DFT results

crystal  space group  case  functional  remark  substitution energy [eV]
VIrCoGa  F-43m, no. 216  substitutional palladium impurity at the cobalt site (Pd_Co), sublattice concentration 1/8  PBEsol  -  0.23
In5S8  I-4m2, no. 119  substitutional germanium impurity at the indium site (Ge_In) (4-fold site), sublattice concentration 1/10  r²SCAN  -  0.73
ScTiCo2  P4/mmm, no. 123  substitutional yttrium impurity at the scandium site (Y_Sc), sublattice concentration 1/8  PBEsol  -  0.84
Ta2NiAl3  R-3m  In substituting for Al, 1 in 12  r2SCAN+SOC  -  1.63
SrAgSi  P63/mmc  K substituting for Sr, 1 in 8  PET-MAD-S 1.6 (machine-learned potential)  -  1.89
AgBiCr2O8  I-4, no. 82  substitutional molybdenum impurity at the chromium site (Mo_Cr) (site 1 of 2), sublattice concentration 1/8  r2SCAN+rVV10  -  -1.31
RbScCr2O8  C2/m  F substituting for O (site 1 of 3), 1 in 24  r²SCAN  -  -0.82
Mg3Y3Ir2Zn  P31m, no. 157  substitutional tantalum impurity at the yttrium site (Ta_Y), sublattice concentration 1/9  BEEF-vdW  -  1.77
HfSnTe4  P3m1, no. 156  substitutional bismuth impurity at the tellurium site (Bi_Te) (site 3 of 4), sublattice concentration 1/16  TM  doubtful: it includes the strain energy of another functional's geometry  1.70
TiHf2TaSe8  P2/m, no. 10  substitutional niobium impurity at the hafnium site (Nb_Hf) (site 1 of 2), sublattice concentration 1/4  PET-OMat-S (machine-learned potential)  doubtful: it includes the strain energy of another functional's geometry  1.66
Ga2Al3N3P2  R3m  Ge substituting for P (next to 1 Al and 3 Ga), 1 in 8  PBEsol  -  1.34
MgCd5Se4Te2  P3m1, no. 156  substitutional bismuth impurity at the selenium site (Bi_Se) (site 3 of 4), sublattice concentration 1/12  BLYP  doubtful: it includes the strain energy of another functional's geometry  2.26
Pt2Si3  P6_3/mmc, no. 194  substitutional gold impurity at the silicon site (Au_Si) (4-fold site), sublattice concentration 1/18  MS-B86bl  doubtful: it includes the strain energy of another functional's geometry  0.93
PtIn2  Fm-3m  Ru substituting for Pt, 1 in 8  PBEsol  doubtful  1.82
ZrGe2N4  R3m  In substituting for Ge (3-fold site), 1 in 8  HSE06  doubtful: it includes the strain energy of another functional's geometry  1.75
Ca5In2  C2/c, no. 15  substitutional zinc impurity at the indium site (Zn_In), sublattice concentration 1/8  LDA  doubtful: it includes the strain energy of another functional's geometry  1.57